Simulation summary

rev-vdW-DF2 predicts that a sheet of α-GeSe (Pnma) (1 layer) has a mean NN distance of 2.544 angstrom, a geometric thickness (center to center of the outermost atoms) of 2.586 angstrom, a lattice constant a of 3.954 angstrom and a unit cell dimension b of 4.253 angstrom.